Calculated properties

Calculations on the etch step (*O)SiF3 + H2O(g) → *OH + SiF3(OH)(g) (H2O breaking the last Si-O back bond; once the site has reacted with 1 HF) on amorphous SiO2 surface with an OH density of 4.1 nm⁻² (four-coordinate silicon site, initial bond distances 1.56, 1.57 and 1.57 Å to fluorine and 1.59 Å to oxygen, 1.45 nm² cell) with transition-state theory on r2SCAN+rVV10 (remark: this method missed its lab check on barriers; a higher saddle may lie on the way; one patch of a glass that a learned potential made; one site of one small amorphous model; the surface is metastable, as it has a lower form) yield a log10 of the rate per vacant site in s⁻¹ for barrier crossing from the gas phase, 1 Torr and 250 °C of -1.4, a log10 of the rate per vacant site in s⁻¹ for barrier crossing from the gas phase, 1 Torr and 600 °C of -0.1, a log10 of the first-order rate constant in s⁻¹ for reaction of the adsorbed reactant at 25 °C of -5.7, a log10 of the first-order rate constant in s⁻¹ for reaction of the adsorbed reactant at 250 °C of 1.9 and a log10 of the first-order rate constant in s⁻¹ for reaction of the adsorbed reactant at 600 °C of 6.0.
With transition-state theory on r2SCAN+rVV10, we obtain for the etch step (*Si)2(*SiH)SiCl + H2O(g) → (*Si)2SiCl(OH) + *SiH2 (H2O breaking the Si-Si dimer bond) on dimerized Si(100)-(2×1) with one terminal Si-H bond per dimer atom (lateral cell size: 1.18 nm²) (remark: this method missed its lab check on barriers) a base-10 logarithm of the reaction rate in s⁻¹ per unoccupied site, starting from the gaseous reactant at 1 Torr and 25 °C of -15.8, a base-10 logarithm of the reaction rate in s⁻¹ per unoccupied site, starting from the gaseous reactant at 1 Torr and 250 °C of -8.1, a base-10 logarithm of the reaction rate in s⁻¹ per unoccupied site, starting from the gaseous reactant at 1 Torr and 600 °C of -3.8, a base-10 logarithm of the first-order rate constant in s⁻¹ for reaction of the adsorbed reactant at 25 °C of -10.0 and a base-10 logarithm of the first-order rate constant in s⁻¹ for reaction of the adsorbed reactant at 250 °C of -0.9.